Computed values

## Ag3Cl7Na4 in I4/mmm, #139
HSE results
theoretical VBM–CBM gap: 3.12 eV

## FMg2N in I41/amd, #141
HSE results
theoretical VBM–CBM gap: 3.60 eV

## Na3Fe2O6 in C2
r²SCAN results
ρ: 3.72 g/cm³
decomposition energy ΔE_d (compound minus competing phases): 38 meV/atom
atomization energy per atom: 4.26 eV atom⁻¹

## Al3F11Na2 in Cmcm, #63
r2SCAN+rVV10 results
V/N: 11.7 Å3/atom

## AgCuI2 in I-42d, #122
r2SCAN+rVV10 results
modulus of rigidity: 8 GPa
modulus of elasticity in tension: 23 GPa

## Li2NiFe2O5 in I4/mmm
r2SCAN+rVV10 results
maximum on-site magnetic moment: 3.61 Bohr magnetons
modulus of the electron spin polarization P(E_F): 93 %
energy change from FM to the most stable non-FM ordering: -36 meV per magnetic atom

## CoHfTa in Fmmm, #69
r²SCAN results
formation energy: -0.17 eV atom⁻¹

## LiWS2 in F-43m
r²SCAN results
formation energy: -0.96 eV atom⁻¹

## Tl3OsO5 in Pmma
r²SCAN results
net spin moment: 0.00 μ_B/atom

## I4Pd2Rb in Pmmm, #47
r2SCAN+rVV10 results
ρ: 4.72 g/cm³
decomposition energy ΔE_d (compound minus competing phases): 149 meV/atom
atomization energy per atom: 2.73 eV atom⁻¹
DOS at E_F: 0.33 per eV per atom

## vacancy-ordered double perovskite Br6PtRb2
GGA-PBE results
net spin moment: 0.00 μ_B/atom

## Mn2VO4 in Imma
r2SCAN+U results
ρ: 4.69 g/cm³
decomposition energy ΔE_d (compound minus competing phases): 14 meV/atom

## NaPdPtZn3 in P-6m2
r²SCAN results
modulus of rigidity: 40 GPa
modulus of elasticity in tension: 105 GPa

## B2MgO4 in C2/c, #15
r²SCAN results
theoretical smallest valence-to-conduction band separation at the same k-point: 7.89 eV

## ClCoCs2CuS2 in I-4m2, #119
r²SCAN results
theoretical smallest valence-to-conduction band separation at the same k-point: 1.13 eV

## half-Heusler LiCdP in F-43m
r²SCAN results
modulus of rigidity: 40 GPa
modulus of elasticity in tension: 98 GPa